## wurtzite beryllium oxide, strontium substitutional on beryllium
r2SCAN results
remark: may be far off, from a poor partition
net atomic charge of Sr from Bader analysis, defect charge state 0: 1.49 e
net atomic charge of Sr from Bader analysis, defect charge state -2: 1.37 e

## free-standing (001) slab of polar orthorhombic (Pca21) Hf0.5Zr0.5O2 with 6 cation layers, polarization parallel to c, Hf and Zr on alternate planes, 1×2 cell, 2 × (OH⁻ added at the polarization's positive face, H⁺ added at its negative face), 2 Sm substituting Hf and 1 O vacancy per 53 Å² cell, dopants in the outermost cation layer at the polarization's positive face
r2SCAN+rVV10 results
remark: not checked against measurements; includes a lasting rearrangement of the host
average bond-vector change from doping in cation layer 1, counting from the positively polarized face: 0.53 Å
average bond-vector change from doping in cation layer 2, counting from the positively polarized face: 0.21 Å
average bond-vector change from doping in cation layer 3, counting from the positively polarized face: 0.06 Å
average bond-vector change from doping in cation layer 4, counting from the positively polarized face: 0.02 Å
average bond-vector change from doping in cation layer 5, counting from the positively polarized face: 0.01 Å
average bond-vector change from doping in cation layer 6, counting from the positively polarized face: 0.00 Å

## α-alumina [R-3c, rhombohedral], defect pair of a hafnium substitutional on aluminum and a zinc substitutional on aluminum, charge -1, spin 1/2, about C1 symmetry, nucleus: O with 2 Al at 1.78 to 1.88 Å, 1 Zn at 1.96 Å and 1 Hf at 2.13 Å, 2.13 Å from the atom with the most spin
r2SCAN on HSE06 geometries results
¹⁷O nuclear quadrupole coupling e²Qq/h: 2.34 MHz
∫(ρ↑ − ρ↓) dV over the atom's Voronoi cell: 0.045 electrons

## amorphous Ga2O3, Ga atom (bonded to 5 O; 3.13 Å from the defect) at an O vacancy holding two H (charge +2; as one H on metal and a hydroxyl; the missing O was bonded to 3 Ga; nearest metals Ga at 1.8 Å, Ga at 1.8 Å, Ga at 2.3 Å, Ga at 2.9 Å and Ga at 3.3 Å)
r2SCAN results
remark: such values missed their lab check; a learned potential made the glass
⁷¹Ga QCC (C_Q): -17.9 MHz
quadrupole asymmetry parameter η: 0.42

## substitutional fluorine impurity (F_O) in an amorphous oxide of In and Ga in the atomic ratio 3:1, on a threefold-coordinated O site with Ga (1.81, 1.99 Å) and In (2.10 Å) neighbors in the pristine host
HISS results
remark: a learned potential made the glass; not checked against measurements; one site in one model
Fermi level, counted upwards from the conduction band minimum, at which the ion takes two electrons and parts into a neutral O vacancy and a distant ion (charge +1): 0.44 eV

## bulk ZrF4 crystal [C2/c], etch reaction ZrF4(s) + 4 Htfac(g) → Zr(tfac)4(g) + 4 HF(g) (tfac = trifluoroacetylacetonate)
RPBE//r2SCAN+rVV10 results
remark: only r2SCAN+rVV10 has a lab check's verdict
overall reaction energy, normalized per atom removed: 2.12 eV

## Al_Zr–V_O pair at the 180° (010) DW in polar o-phase ZrO2 (Pca2_1), same tetragonal distortion in both domains, no polar-layer offset, q = +1, complex at nonpolar parent coordinates (0, 0, 0) and (0.25, -0.25, -0.25), 3-coordinate O site, 54 Å² of DW per complex, DW motion without O leaving its cation tetrahedron
HSE06 on r2SCAN+rVV10 geometries results
remark: not checked against measurements; the wall slides freely from some places; uncorrected for its images' field, which can attract the wall
highest overall energy barrier for domain-wall motion past the defect in the easier direction: 0.406 eV
ΔE_barrier for the DW to pass the defect, overall, harder direction: 0.513 eV

## amorphous In-Ga-O with In:Ga = 2:1, In atom (neighbours O at 2.13, 2.13, 2.16, 2.19, 2.25 and 2.29 Å; nearest metal Ga at 3.08 Å), defect-free, melt-quenched sample 6
HSE06 ΔSCF on r2SCAN geometries results
remark: not checked against measurements; a learned potential made the glass
In 3d chemical shift in binding energy, referenced to the average of all In sites in the defect-free film: -0.29 eV

## crystalline SiO2 in the α-cristobalite form, (101) face, with 4.9 F atoms/nm², etch step (*O)SiF3 + Cl(g) → *O• + SiClF3(g) (Cl• breaking the last Si-O back bond, from the Si side; once the site has reacted with 2 HF), surface unit cell of 1.63 nm²
r2SCAN+rVV10 results
remark: not checked against measurements; without the halogen atom's spin-orbit coupling
binding energy of the reactant on the surface before reaction (negative if bound): -0.35 eV
reaction energy from the separated reactants to the separated products: 1.24 eV
reaction energy before product desorption, relative to the separated reactants: 0.81 eV

## Si(100)-(2×1) surface with every surface dimer terminated by one F per atom, etch step Br(g) → Br (on its neighbour Si), with the surface's Si-Si parted (the first reaction of Br• near the Si-Si dimer bond of (*Si)2(*SiF)SiF), surface unit cell of 1.18 nm²
HSE06-D3(BJ)//r2SCAN+rVV10 results
remark: this method missed its lab check on barriers; a barrierless path may exist; a lower path may exist; another bond may react more easily; its electronic state is in doubt; other bonds change too; semilocal DFT tends to lower or remove radicals' barriers; the etchant has already bound at the start; the path was followed in a higher electronic state; the saddle may be that of another motion; without the halogen atom's spin-orbit coupling
transition-state energy relative to the separated reactants: -0.69 eV

## gaseous NiF(iPr-amd)⁺, cation of: (N,N'-diisopropylacetamidinato)fluoronickel
ωB97M-V//ωB97X-D3(BJ) results
remark: a ground state's spin is unsure
ground-state spin multiplicity (2S + 1): 4

## bare Ru(0001), band of the rock of CH3 bonded to Ru and Si (the 2nd highest in wavenumber of 3 such; one mode per cell) at the reacting site before the step SiMe3* → SiMe2* + Me* (earlier: SiMe3(NMe2) dissociates at its bond to NMe2), 1.0 nm² cell
rev-vdW-DF2 results
remark: not checked against measurements
infrared intensity I⊥ (per cell, field perpendicular to the surface plane): 0.0 km/mol

## substitutional Al on an Ga site near the amorphous Al2O3/amorphous InGaZnO4 interface, layer: amorphous InGaZnO4, distance from interface 2: 0.3 Å, bonded atoms: 5 O
r2SCAN results
remark: one site in one model; involves a charge at which the stack's own anions bond to each other; not converged with the cell's size; the same calculation in HSE06 missed its lab check
disproportionation energy U_eff for 2 D^q → D^(q+1) + D^(q−1), q = +1: 0.15 eV

## polar orthorhombic Hf0.75Zr0.25O2 (space group 29) with cation-site Sr at 3.12% and compensating O vacancies on 1.56% of the O sublattice, stress-free boundary conditions, one quasirandom Hf23Zr8SrO63 simulation cell, whole-cell polarization switching that swaps polar and spacer layers
r2SCAN+rVV10 results
remark: not checked against measurements; another path to the same state is lower
switching barrier Eb: 98.7 meV per formula unit

## adsorbed magnesium cluster of 2 atoms on clean AlN(10-10), most favorable adsorption geometry found, cluster unreacted with the surface
HSE06+D3(BJ)//r2SCAN+rVV10 results
remark: the same calculation in r2SCAN+rVV10 missed its lab check; the program warned about an electronic state
per-atom dissociation energy of the supported cluster into isolated adatoms: -0.02 eV
adatom detachment energy (one atom, final state an isolated adatom): -0.03 eV
cluster binding energy per atom with respect to atoms in vacuum (> 0 if bound): 1.54 eV

## amorphous In-Ga-Zn oxide (In:Ga:Zn = 2:1:3), O atom (neighbours Zn at 1.97 Å (which has 4 O), In at 2.10 Å (5 O), In at 2.13 Å (6 O), Zn at 2.19 Å (5 O)), defect-free, quenched sample 6, 1 eV broadening, energy scale calibrated to ZnO's measured peak
r2SCAN with half a core hole results
remark: not checked against measurements; a learned potential made the glass
peak absorption cross section at the oxygen K edge (1st peak out of 3): 1.28 Mb
O K-edge XAS intensity at the top of peak 2 of 3 (as a cross section): 0.99 Mb
O K-edge NEXAFS cross section at the 3rd of 3 maxima: 0.45 Mb

## the reaction CH2CCH2O* → CHCCH2O* + H* on Co(0001)
rev-vdW-DF2 results
remark: not checked against measurements
reaction energy for separately adsorbed reactants and products: -0.65 eV

## bare Pt(111), N atom (bonded to 2 H and C) of intact adsorbed aniline, coverage 0.94 per nm²
r2SCAN+rVV10 results
d(N–H): 1.01 Å
d(N–C): 1.35 Å
height above the topmost non-hydrogen atom of the adsorbate-free surface: 2.9 Å

## bixbyite yttrium oxide, defect pair of a fluorine substitutional on oxygen and a fluorine substitutional on oxygen, charge 0, atom: F with 4 Y at 2.28 to 2.56 Å, 1 F at 2.48 Å and 3 O at 2.77 to 2.88 Å, part of the defect
PBEsol ΔSCF on r2SCAN geometries results
remark: such values missed their lab check, which had only other elements
ΔEB(F 1s) relative to F_O (q = +1): -0.49 eV

## hexagonal gallium nitride (GaN) [P6_3mc, hexagonal], Be_Ga at the perfect basal screw dislocation, Burgers vector 1/3⟨11-20⟩, line along ⟨11-20⟩, core structure: shuffle set, in the middle of a six-membered ring, one defect per 12.7 Å of line
HSE06 on r2SCAN geometries results
remark: not checked against measurements
equilibrium charge state q at the dislocation core for EF = E_VBM + Eg/2: -1 e
most stable charge state in the bulk with the Fermi level at mid-gap: -1 e
0/-1 charge-state transition energy at the dislocation core, referenced to the bulk valence band edge: 1.11 eV
(0/-1) transition level above the bulk valence band maximum for the defect in bulk material: 0.35 eV

## cubic gallium antimonide (GaSb) [F-43m, cubic], uniaxial strain εzz, z ⊥ (100), εxx = εyy = εxy = 0
r2SCAN results
interatomic distance of the most elongated Ga-Sb neighbor pair at 15% strain in tension: 2.796 Å
interatomic distance of the most elongated Ga-Sb neighbor pair at 18% strain in tension: 2.825 Å
interatomic distance of the most elongated Ga-Sb neighbor pair at 21% strain in tension: 2.855 Å
interatomic distance of the most elongated Ga-Sb neighbor pair at 24% strain in tension: 2.885 Å
interatomic distance of the most elongated Ga-Sb neighbor pair at 27% strain in tension: 2.915 Å
interatomic distance of the most elongated Ga-Sb neighbor pair at 30% strain in tension: 2.946 Å

## rhombohedral indium gallium zinc oxide (ZnInGaO4) [R3m, rhombohedral], gold substitutional on zinc, ordered approximant, net defect charge +1 e
HSE06 (partly with r2SCAN force constants) + T-matrix results
remark: not checked against measurements; the defect's scattering is probably a little low; a charged defect's resonance can depend on the cell's size; the real, disordered material conducts heat much less well
lowest phonon scattering resonance frequency (sharp or broad) from phase-shift analysis: 2.1 THz

## α-As2Te3 [C2/m], interstitial Mn
r2SCAN+rVV10 results
nearest-neighbour Mn–Te distance, charge state +2: 2.82 Å
nearest-neighbour Mn–As distance, charge state 0: 2.46 Å

## HfO2:Al,H (antipolar Pbca, Al = 3.12% of cations, H = 1.56% of anions), zero external stress, random alloy modelled by one Hf31AlO63H SQS
r2SCAN+rVV10 results
mean Bader charge on Al atoms: 2.60 e
mean Bader charge on Hf atoms: 2.73 e
mean Bader charge on H atoms: -0.63 e
mean Bader charge on O atoms: -1.37 e

## c-boron nitride, boron antisite on the nitrogen site, charge +4, atom: N with 5 B at 1.53 to 1.80 Å, 1.6 Å from the defect
HSE06 ΔSCF on r2SCAN geometries results
remark: such values missed their lab check
N 1s core-level shift (CLS) referenced to the ideal bulk crystal: 3.67 eV

## bare Si0.5Ge0.5(100) in the p(2×2) buckled-dimer reconstruction, Cl atom (in Cl3Ti; bonded to Ti, and to Si of the surface; one of 2 alike) of reacted TiCl4 (split into Cl3Ti (on Ge and Si) and Cl (on Si)), adsorbate coverage of 0.82 per nm²
HSE06 ΔSCF on r2SCAN+rVV10 geometries results
remark: its lab check passed, but had no case like this; one random arrangement of the alloy; other products may be lower
Cl 2p3/2 BE (vs. E_vac of the adsorbate-free surface, one-point calibration to experiment): 204.60 eV

## reaction Ru(acac)2(CO)2* → Ru(acac)(CO)2* + acac* on Al-terminated RuAl(100) precovered with 1.9 acac per nm², 1.61 nm² cell, acac: acetylacetonate
harmonic transition-state theory on rev-vdW-DF2 results
remark: this method missed its lab check on clean surfaces' barriers; an adsorbed state may be short-lived; the barrier may be far too high, as the path may not begin at the reactant's lowest pose; may be too fast, as any rise to the separated fragments isn't counted
log10 of the forward rate coefficient in s⁻¹ at 200 °C: -2.3
log10 of the forward rate coefficient in s⁻¹ at 300 °C: 0.5
log10 of the forward rate coefficient in s⁻¹ at 400 °C: 2.5

## gaseous Mo(OH), name: hydroxomolybdenum
binary-encounter-Bethe (BEB) theory on G0W0 levels//ωB97X-D3(BJ) results
remark: not checked against measurements
maximum of the total ionization cross section σ_ion(E) for electron collisions: 9.04 Å²
electron energy at the ionization cross section maximum: 68 eV

## a free-standing (100) film of 6 cation layers cut from antipolar orthorhombic (Pbca) Hf0.5Zr0.5O2, indexed on a 10.0 × 5.2 × 5.1 Å cell, Hf and Zr in alternate planes, with 1 × (O replaced by NH) on each face per 27 Å² cell
PBEsol on r2SCAN+rVV10 geometries results
remark: not checked against measurements; the bare film is only metastable
E_sub per O replaced by NH (referenced to the clean slab, NH3 consumed, H2O formed, negative if favored): 1.233 eV

## the aqueous conversion of [Ce(C3H6NO2)(H2O)6]²⁺ (distorted dodecahedral, doublet, ligand bound by 2 carboxyl O) to [Ce(C3H6NO2)(H2O)6]²⁺ (capped trigonal prismatic, doublet, ligand bound by 1 carboxyl O), ligand, in any protonation state: β-alaninate
LC-ωPBE-D3(BJ)/SMD//B3LYP-D4 with no outer waters results
remark: not checked against measurements
standard free energy change ΔG° at 25 °C: 5.1 kJ mol⁻¹

## amorphous mixed oxide of indium, gallium and zinc in the atomic proportions 1:3:2, O atom (bonded to 2 Ga and 1 Zn; 2.63 Å from the defect) at interstitial H (charge -1; as H on metal; nearest metals Zn at 1.8 Å, In at 2.0 Å, Zn at 2.6 Å, Ga at 2.8 Å and Ga at 2.9 Å)
r2SCAN results
remark: such values missed their lab check; a learned potential made the glass; usually not the lowest form at this charge
electric quadrupole coupling constant C_Q of the O-17 nucleus: 5.12 MHz
quadrupole asymmetry parameter η: 0.23

## MFM capacitor at V = 0 (film: Pca21 Hf0.5Zr0.5O2 (001), both electrodes: TaN (111) with Ta termination), 8 cation planes thick, ordered alloy, rock-salt TaN strained to fit the film, abrupt single-domain model, polarization counted from cubic fluorite, with 1/2 O removed and 1/2 N added for each outermost cation at its top interface, polarized away from the top interface
TASK on r2SCAN+rVV10 geometries results
remark: not checked against measurements; an electrode reconstructed; an electrode reconstructed in the reference capacitor
change in electron barrier height at the top interface relative to the stoichiometric interface: 0.36 eV